Simulation summary

zinc-blende GaAs in F-43m, B on Ga's site next to Cu on Ga's site, charge -1, Cs symmetry by PBEsol at r2SCAN's lattice => mean B–As distance over 4 neighbors of the defect B atom in a 64-site cell with one k-point 2.164 Å